Calculated properties

With MACE-MPA-0 (machine-learned potential), we obtain for HfTiTaN3 in P-3m1, #164 (ordered P-3m1 structure with 0% unlike-atom pairs) a volume of 11 Å3/atom.
With rigid-ion Morse (force field), we obtain for SrCaSn2O6 in P4/mmm a volume of 13 Å3/atom.